Calculated properties

Ba3Mg2CdO6 [C2] was studied in vdW-DF-cx (remark: doubtful: it includes the strain energy of another functional's geometry), where its energy relative to the composition-weighted average of BaMgO2 and BaCdO2 in their P3121 forms equals -0.481 meV per atom.